DFT results

Ba6PtAg (#38) by AM05 => near-Fermi-level density of states (DOS, window half-width ≈ 0.2 eV) 1.083 states/eV per atom
TaCu (#187), in the TaAl lattice by HSE06 => near-Fermi-level density of states (DOS, window half-width ≈ 0.2 eV) 0.474 states/eV per atom, ⟨v_F⟩ 5.365 10⁵ m/s
Ba2Zn4Al2SiGe (#38), under uniaxial strain of -0.75% in the [001] direction by r2SCAN+SOC => near-Fermi-level density of states (DOS, window half-width ≈ 0.2 eV) 0.358 states/eV per atom, energy difference ΔE with respect to the unstrained lattice 0.205 meV per atom, uniaxial stress (tension positive) -0.504 GPa
IrRhZnSn (#216) by r2SCAN-L => near-Fermi-level density of states (DOS, window half-width ≈ 0.2 eV) 0.558 states/eV per atom, ⟨v_F⟩ 3.917 10⁵ m/s